{"formula": "a shorted capacitor of polar (Pca21) HfO2 (001) between Ta-ended TaN(111) electrodes", "case": "8 cation planes thick, rock-salt TaN strained to fit the film, abrupt single-domain model, polarization counted from cubic fluorite", "xc": "r²SCAN+rVV10", "remark": "this method missed its lab check; an electrode reconstructed; includes any change in the interface's bonding", "change in the interfacial barrier EC − EF on ferroelectric switching (P away from minus toward the electrode) [eV]": -0.67, "n-type SBH difference between polarization states (away from minus toward the electrode, scaled to large film thickness) [eV]": -0.59, "effective electrode screening length (λ_eff) [Å]": -0.047}